Within r2SCAN+rVV10, C10H4O2S2 in P21/c is found to have an enthalpy of formation of -0.08 eV atom⁻¹.
Within DFT (r2SCAN), the strontium magnesium palladium silicide SrMgPdSi2 in I-4m2 is found to have a bulk elastic modulus of 80 GPa.
Within DFT (r2SCAN), Ca2AlRhO5 in Cmc21 is found to have a mean net atomic charge of Ca from Bader analysis of 1.57 e, a mean net atomic charge of Al from Bader analysis of 2.56 e, a mean net atomic charge of Rh from Bader analysis of 1.25 e and a mean net atomic charge of O from Bader analysis of -1.39 e.
NbPS6 in I41/acd was studied in r2SCAN+rVV10, where its enthalpy of formation equals -0.61 eV atom⁻¹.